Simulation summary

| crystal | space group | case | functional | remark | result |
|---|---|---|---|---|---|
| In5 Mg1 (10-10) surface | P-62m | 15.1 Å film | DFT (r2SCAN) | doubtful: the k-mesh, or the interpolation on it, may be too coarse | density of electronic states g(E) within roughly 0.2 eV on either side of the Fermi level 0.413 states/eV per atom |
| molybdenum phosphide (MoP) | P-6m2 | (11-20) facet, 8.1 Å film | DFT (LDA) | - | density of electronic states g(E) within roughly 0.2 eV on either side of the Fermi level 0.954 states/eV per atom |
| Fe3 Ni2 | - | (110)-oriented film, about 8 Å thick ({321} on the underlying cubic axes), with Mn for the outermost Fe | DFT (LDA) | - | density of electronic states g(E) within roughly 0.2 eV on either side of the Fermi level 1.417 states/eV per atom; DOS spin polarization near EF -27.75 %; max. atomic spin moment ms 3.019 Bohr magnetons |
| titanium aluminide (TiAl) | P-6m2 | (11-20) facet, 10.1 Å film | DFT-PBEsol | - | density of electronic states g(E) within roughly 0.2 eV on either side of the Fermi level 0.834 states/eV per atom |
| TaSTe | R3m | sheet, 1 layer | optB86b-vdW | - | density of electronic states g(E) within roughly 0.2 eV on either side of the Fermi level 1.006 states/eV per atom |
| C1 Nb1 V1 | P3m1 | - | DFT (LDA) | - | density of electronic states g(E) within roughly 0.2 eV on either side of the Fermi level 0.643 states/eV per atom; average electron speed at the Fermi level 2.293 10⁵ m/s |
| Co1 Cu1 Ni1 (110) surface | Imm2 | 10.1 Å film | DFT (r2SCAN) | - | density of electronic states g(E) within roughly 0.2 eV on either side of the Fermi level 0.772 states/eV per atom; DOS spin polarization near EF -63.22 %; max. atomic spin moment ms 1.951 Bohr magnetons |
| Ge1 Si1 Zr2 | P21/m | - | rev-vdW-DF2 | - | density of electronic states g(E) within roughly 0.2 eV on either side of the Fermi level 0.261 states/eV per atom |